First-principles data

Al$_{31}$NbO$_{48}$ (aluminum niobium oxide) [R3, no. 146] by r2SCAN → E$_{f}$ -3.25 eV atom⁻¹
Sr$_{7}$Pd$_{24}$ZrO$_{32}$ (strontium palladium zirconium oxide) [Im$\bar{3}$, no. 204] by HSE06 → calculated band gap E$_{g}$ 0.00 eV
LaNiAs (lanthanum nickel arsenide) [P6$_{3}$/mmc, no. 194], (10$\bar{1}$3) surface, non-spin-polarized by r2SCAN → surface energy σ 1.16 J/m²
KMo2SbO8 [P-1] by G₀W₀@r2SCAN → calculated E$_{g}$,dir − E$_{g}$ (G0W0, no excitonic effects) 0.04 eV